Computed values

crystal  case  method  remark  net spin on the atom (in its Voronoi cell) [electrons]
monoclinic zirconium dioxide  complex of substitutional titanium on the zirconium site and an oxygen monovacancy, charge 0, spin 1, on the O site with 3 Zr at a mean 2.09 Å, about C1 symmetry, nucleus: Zr with 6 O at 2.03 to 2.26 Å, 3.39 Å from the atom with the most spin  PBEsol on HSE06 geometries  -  0.186
β-silicon carbide  complex of substitutional phosphorus on the silicon site and interstitial hydrogen, 3C polytype, charge +1, spin 1/2, about C3v symmetry, nucleus: P with 1 H at 1.72 Å and 3 C at 1.77 Å, part of the defect and with the most spin  PBEsol on HSE06 geometries  this charge is never the stable one  0.284